With r2SCAN, we obtain for Ge1 Si2 (I41/amd) (uniaxial strain ∥ [100]: +2%) (remark: without LO-TO splitting) a top optical phonon of 490 cm-1.

With HSE06, we obtain for Cu2IrHg (P4/mmm) a calculated band gap of 0.00 eV.